Computed values

gaseous SiCl2(SH), name: dichloro(sulfanyl)silicon by B2GP-PLYP-D3(BJ)//ωB97X-D3(BJ) (remark: not checked against measurements) → vertical ionization energy 8.55 eV, adiabatic ionization potential 7.35 eV, electron affinity (vertical) 1.64 eV, EA (adiabatic) 2.60 eV, anion vertical detachment energy 3.49 eV
amorphous SiO2 with 4.1 OH/nm², reaction O-H* + Hf(NEtMe)4 → O-Hf(NEtMe)3* + HNEtMe (first ligand exchange), surface cell area 1.45 nm² by r2SCAN+rVV10 (remark: one patch of a glass that a learned potential made) → formed Hf-O bond length in the final state (FS) 1.97 Å
indium arsenide InAs (F-43m, no. 216), substitutional Ge on the As site at the (111) intrinsic stacking fault, in the q = -1 charge state by HSE06 on r2SCAN geometries (VASP) (remark: not checked against measurements; uncertain by about 0.005 eV from the potential step across the fault) → dopant segregation energy at the site closest to the fault plane, taken from the side of the polar fault with the lower dopant energy, negative values meaning segregation is favored 0.029 eV, dopant segregation energy at the most favorable site near the fault, taken from the side of the polar fault with the lower dopant energy, negative values meaning segregation is favored 0.007 eV
Si2N2O (Cmc21), vacancy of O next to interstitial H, charge -2, spin 1/2, about C1 symmetry, nucleus: N with 3 Si at 1.68 to 1.89 Å, 1.89 Å from the atom with the most spin by r2SCAN on HSE06 geometries (remark: in a test radical the isotropic part was over 25% off the all-electron value) → ¹⁴N isotropic hyperfine coupling constant 27.1 MHz, dipolar hyperfine coupling T of ¹⁴N (A∥ = A_iso + 2T) 1.91 MHz
monoclinic ZrO2(010) between TiN(001) electrodes with 5.5 more O per nm², O atom (bonded to 1 Al at 2.00 Å and 5 Ti at 2.23 to 2.38 Å; bonded to the added Al; in the electrode's outer plane) at Al on N's site (2.0 Å into the monoclinic ZrO2(010) from the electrode's outer plane) in a stack by r2SCAN ΔSCF (remark: atoms' shifts narrowly missed their lab check; one small model of the interface; includes a wider rearrangement of the stack; atoms move off their sites) → O 1s chemical shift relative to the same atom in the absence of the defect 1.11 eV
β-Ga2O3 (C2/m), interstitial C, charge +2, C1 symmetry, local vibrational mode: the highest of 3, mainly a stretch of O-C by RPBE at r2SCAN's lattice (remark: its lab check passed, but had no case like this) → harmonic vibrational wavenumber 1459 cm⁻¹
alpha-Al2O3, H in an interstitial position complexed with a substitutional Ge impurity at the Al site (H_i–Ge_Al), charge 0, atom: Ge with 1 H at 1.48 Å and 6 O at 2.02 to 2.04 Å, part of the defect by DFT-r2SCAN → Ge Bader charge q (ground state) 2.21 e
bare Cu(100), ordered monolayer of the thiol C12H23F3S (R-SH → RS* + ½ H2, R = 12,12,12-trifluorododecyl), 3.94 molecules per nm², 1 per cell by optB88-vdW on rev-vdW-DF2 geometries (remark: not checked against measurements; without the metal adatoms that real thiolates bind) → ΔE_rxn per molecule (vs uncoated surface + gas, negative if favourable) -2.85 eV
p(2×2) asymmetric-dimer reconstruction of clean Si(100), O atom (bonded to 2 H, and to Si of the surface) of intact adsorbed H2O, coverage 0.85 × 10¹⁴ cm⁻² by HSE06 ΔSCF on r2SCAN+rVV10 geometries → O 1s binding energy (referenced to the vacuum level of the adsorbate-free surface, calibrated to one measured line) 540.00 eV
fcc-Ir(111) + 1 C adatom/cell, 102 Å² surface supercell by PBEsol + spin-orbit coupling + Boltzmann transport (remark: the same calculation in r2SCAN missed its lab check) → 1 − p, with p the Fuchs specularity parameter (0 for specular reflection) 0.675, Δρ·d per surface, thick-film limit 4.21 μΩ cm nm, per-defect diffuse scattering cross section 18.4 Å², added resistivity × thickness versus the clean surface, scaled to one defect per nm² 1.15 μΩ cm nm
Ge-doped t-ZrO2 (P42/nmc, 6.25% Ge on cation sites), lattice-matched to the polar phase's (111) plane under +3% biaxial strain, own minimum-energy orientation, cation disorder from a single Zr30Ge2O64 SQS by DFT-r2SCAN (remark: not checked against measurements; the tetragonal cell is distorted, and is tetragonal only on average) → calculated electronic band gap (counting any defect levels) 4.60 eV
the reaction SiHN(CH3)2* → N(CH3)2* + SiH* on Mo(110) by optB88-vdW//rev-vdW-DF2 (remark: the same calculation in rev-vdW-DF2 missed its lab check) → transition-state energy relative to the adsorbed reactant 0.39 eV